Simulation summary

Calculations on an Al atom (bonded to 3 O at 1.74 to 1.85 Å and 1 Al at 2.65 Å; 1.6 Å from the defect's centre; 4.6 Å into the amorphous Al2O3 from the interface at the Ga face (0001) of GaN) at an O vacancy (charge 0; 4.8 Å into the amorphous Al2O3 from the interface at the Ga face (0001) of GaN) in a stack of Al2O3-covered GaN(0001) with r2SCAN ΔSCF on HSE06 geometries (remark: atoms' shifts narrowly missed their lab check; one small model of the interface; the glass has partly ordered; the frozen core made Al's shifts 12% off in test molecules) yield an aluminum 2p binding energy minus its average over the interior of the amorphous Al2O3 lacking the defect of -1.03 eV.
With HSE06 ΔSCF on r2SCAN geometries, we obtain for C on O's site next to N on O's site in α-Al2O3 [R-3c] (charge -1, atom: Al with 4 O at 1.82 to 2.29 Å, 1 N at 1.83 Å and 1 C at 1.94 Å, 1.8 Å from the defect) (remark: such values missed their lab check, which had only other elements) an Al 2p core-level shift (CLS) referenced to the ideal bulk crystal of -1.81 eV.